First-principles data

Compound  Space group  System  Functional  Theoretical electronic band gap [eV]
MgAl2TiO6  R3  -  DD-PBE0  6.18
FeRu₃Ga₁₂  Amm2, no. 38  (001) biaxial strain, ε = +3.6%  evGW0@r2SCAN  0.22